Simulation summary

Crystal  Space group  Case  Method  Total magnetic moment per cell [μ_B]  Largest on-site spin moment [μ_B]
HfZrO4  P-4m2  Y substituting for Hf, 25% Y  r2SCAN+D3(BJ)  1  0.081